First-principles data

According to DD-PBE0 on HSE06 geometries, Mo replacing Al (MoAl) in α-aluminum oxide (charge +2, spin 1/2, about C1 symmetry, nucleus: Al with 6 O at 1.84 to 1.96 Å, 3.32 Å from the atom with the most spin) (remark: the isotropic part lacks core polarization) has an isotropic hyperfine parameter a for ²⁷Al of 14.7 MHz and a ²⁷Al anisotropic hyperfine constant b (A∥ = a + 2b) of 1.53 MHz.
According to DD-PBE0 on HSE06 geometries, a N interstitial complexed with Ga replacing Al (Nᵢ–Ga_Al) in 2H-aluminum nitride (charge +2, spin 1/2, about C1 symmetry, nucleus: Al with 4 N at 1.83 to 1.95 Å, 2.79 Å from the atom with the most spin) (remark: the isotropic part lacks core polarization) has an isotropic hyperfine parameter a for ²⁷Al of 45.7 MHz and a ²⁷Al anisotropic hyperfine constant b (A∥ = a + 2b) of 8.68 MHz.